{"compound": "TaRu7 intermetallic", "space_group": "P-6m2, no. 187", "system": "neutral missing Ru atom (v_Ru)", "method": "r2SCAN meta-GGA", "total magnetic moment difference (cell with one vacancy minus perfect cell) [Bohr magnetons]": 0.00}
{"compound": "cubic double perovskite strontium aluminum tantalate", "system": "(311) slab", "method": "r2SCAN meta-GGA", "specific surface energy [J/m²]": 1.47}